First-principles data

We ran HSE06 on orthorhombic Li4VB2O6 (Pnnm) and found that its maximum absolute local magnetic moment on V (atomic-sphere integration) is 2.34 μ_B.